Computed values

At the r2SCAN+D3(BJ) level, TiSe3 (titanium triselenide) (Cmcm, #63) (remark: without LO-TO splitting) shows a top optical phonon of 338 cm⁻¹. At the optB88-vdW level, Nb2TiAu2 (I4/mmm) (remark: doubtful: it includes the strain energy of another functional's geometry) shows an energy of formation of -0.13 eV per atom.